With Boltzmann equation in the hybrid HSE06, with Mg's mass set to 65.4, we obtain for MgZn2Te3 [Cc] (temperature: 300, mass of: Mg, mass: 65.4) an average κ_L at 300 K (HSE06 BTE, one element's mass modified) of 10.84 W m⁻¹ K⁻¹, a lattice thermal conductivity along the most conductive direction at 300 K from the Boltzmann transport equation (HSE06, atomic mass of one element changed) of 11.51 W m⁻¹ K⁻¹, a lattice thermal conductivity along the least conductive direction at 300 K (BTE, HSE06, atomic mass of one element changed) of 10.42 W m⁻¹ K⁻¹, a ratio of maximum to minimum directional lattice thermal conductivity at 300 K from the Boltzmann transport equation with HSE06 and a modified atomic mass for one element of 1.10, a directionally averaged lattice thermal conductivity of the isotopically pure crystal at 300 K from the Boltzmann transport equation using HSE06, with an altered atomic mass for one element of 11.10 W m⁻¹ K⁻¹ and a phonon ⟨Γ/ω⟩ at 300 K (HSE06, BTE, modified mass for one element) of 1.04 %.